DFT results

We ran DFT-r2SCAN on CsGaH3 [P-3m1, No. 164] and found that its mean atomic volume is 21.7 Å3/atom. When GdWN3 [Pna21, No. 33] is calculated with DFT-r2SCAN, the mean atomic volume is 12.2 Å3/atom. When YCoSi [Pnma, No. 62] is calculated with DFT-r2SCAN, the mean atomic volume is 16.8 Å3/atom. When Zn8Ge3SiO16 [P-4, No. 81] is calculated with DFT-r2SCAN, the mean atomic volume is 11.9 Å3/atom.